We ran r²SCAN on ZrGe (Pm-3m, cubic) and found that its magnetic moment is 0.00 μB/atom. When Ti3C2N (P-3m1) is calculated with r²SCAN, the magnetic moment is 0.00 μB/atom. When double perovskite Sr2AlTaO6 (Fm-3m, cubic) is calculated with r2SCANh, the magnetic moment is 0.00 μB/atom. When Sr3CdO4 (Pm-3m) is calculated with r2SCAN+rVV10, the magnetic moment is 0.00 μB/atom. We ran r²SCAN on Zr2ZnSb3 (P-4m2) and found that its magnetic moment is 0.00 μB/atom. When Cd3In2S6 (R3, rhombohedral) is calculated with r2SCAN+rVV10, the magnetic moment is 0.00 μB/atom. We ran r²SCAN on Ag2CrO4 (Pnma) and found that its magnetic moment is 0.00 μB/atom. We ran r²SCAN on InZrS2 (P-3m1) and found that its magnetic moment is 0.00 μB/atom. We ran r2SCAN+rVV10 on Mg4MnTe5 (I-4) and found that its magnetic moment is 0.00 μB/atom. We ran r2SCAN+D4 on CdSb4Te7 (P-3m1) and found that its magnetic moment is 0.00 μB/atom. When SiSe (Cmcm, orthorhombic) is calculated with B3LYP, the magnetic moment is 0.00 μB/atom. We ran r²SCAN on Zr4FeCo (I422, tetragonal) and found that its magnetic moment is 0.00 μB/atom.